Simulation summary

With r²SCAN, we obtain for rhombohedral radium carbonate (RaCO3) [R3m] an optical dielectric constant of 2.74, a wavenumber of the lowest optical phonon at the Γ point of 138 cm^-1, a max. Gamma-point phonon frequency (incl. LO/TO splitting) of 1514 cm^-1 and a mean wavenumber of the polar vibrational modes of 153 cm^-1.
Calculations on trigonal NaBiZn2Te4 [P-3m1] with r²SCAN yield an optical dielectric constant of 10.07.
Calculations on TlGaSn2Se6 [P1] with r²SCAN yield an optical dielectric constant of 7.08.
Calculations on LaSbO2Se [I4mm] with r²SCAN yield an optical dielectric constant of 7.99, a wavenumber of the lowest optical phonon at the Γ point of 65 cm^-1, a max. Gamma-point phonon frequency (incl. LO/TO splitting) of 517 cm^-1 and a mean wavenumber of the polar vibrational modes of 78 cm^-1.
Calculations on orthorhombic magnesium thioaluminate (MgAl2S4) [Pnma] with r²SCAN yield an optical dielectric constant of 4.97, a wavenumber of the lowest optical phonon at the Γ point of 71 cm^-1, a max. Gamma-point phonon frequency (incl. LO/TO splitting) of 541 cm^-1 and a mean wavenumber of the polar vibrational modes of 287 cm^-1.
With HSE, we obtain for trigonal Li3(CN2)(OCN) [P3m1] an optical dielectric constant of 2.44, a wavenumber of the lowest optical phonon at the Γ point of -23 cm^-1 and a max. Gamma-point phonon frequency (incl. LO/TO splitting) of 2384 cm^-1.
With r²SCAN, we obtain for monoclinic KTlO [C2/m] an optical dielectric constant of 4.70.
Calculations on NaSi2BO6 [P43] with GGA-PBEsol yield an optical dielectric constant of 2.55, a wavenumber of the lowest optical phonon at the Γ point of 66 cm^-1, a max. Gamma-point phonon frequency (incl. LO/TO splitting) of 1199 cm^-1 and a spectral width with ε′ < 0 between 770 and 1250 cm⁻¹ of 141 cm^-1.